{"compound": "TiPt6Si4", "space_group": "P-6m2", "method": "HSE06", "lowest zone-center optical phonon frequency (negative if imaginary) [cm⁻¹]": 44.79}
{"compound": "Cd2Mg2S3Se", "space_group": "R3m", "method": "GGA-PBEsol", "lowest zone-center optical phonon frequency (negative if imaginary) [cm⁻¹]": 35.70, "average high-frequency dielectric constant": 5.290, "zero-frequency electronic refractive index (directional average)": 2.300, "refractive index difference ne − no": -0.028}
{"compound": "monoclinic AgPO3", "space_group": "C2/m, #12", "method": "PET-OMAD-S (machine-learned potential)", "lowest zone-center optical phonon frequency (negative if imaginary) [cm⁻¹]": 77.37}
{"compound": "GdTaO4", "space_group": "P2/c", "system": "+2% biaxial strain in the (001) plane", "method": "PET-OMat-S (machine-learned potential)", "lowest zone-center optical phonon frequency (negative if imaginary) [cm⁻¹]": 83.01}
{"compound": "TaPt2SSe5", "space_group": "P3m1", "system": "at 1 GPa", "method": "rVV10", "lowest zone-center optical phonon frequency (negative if imaginary) [cm⁻¹]": 24.43}
{"compound": "Bi2OSe2", "space_group": "C2/m", "method": "HSE06+D3(BJ)", "lowest zone-center optical phonon frequency (negative if imaginary) [cm⁻¹]": 39.52}
{"compound": "tetragonal Ag2HgGeTe4", "space_group": "I-4, #82", "method": "GGA-PBEsol", "lowest zone-center optical phonon frequency (negative if imaginary) [cm⁻¹]": 23.26}
{"compound": "Ta3In", "space_group": "P4/mmm", "system": "-1.2% biaxial strain in the (100) plane", "method": "r²SCAN", "lowest zone-center optical phonon frequency (negative if imaginary) [cm⁻¹]": 110.5}
{"compound": "cubic TiNH", "space_group": "F-43m, #216", "method": "BLYP", "lowest zone-center optical phonon frequency (negative if imaginary) [cm⁻¹]": -200.8}
{"compound": "tetragonal SrZnCuGe2", "space_group": "I-4m2, #119", "method": "PET-OMAD-S (machine-learned potential)", "lowest zone-center optical phonon frequency (negative if imaginary) [cm⁻¹]": 30.55}
{"compound": "rhombohedral Hg2Ga2O5", "space_group": "R3m, #160", "method": "MACE-MPA-0+D3(BJ) (machine-learned potential)", "lowest zone-center optical phonon frequency (negative if imaginary) [cm⁻¹]": 25.88}
{"compound": "trigonal ordered Rb0.5K1.5NaP", "space_group": "P3m1, #156", "system": "on the lattice of RbK3Na2As2", "method": "HSE06", "lowest zone-center optical phonon frequency (negative if imaginary) [cm⁻¹]": 57.91}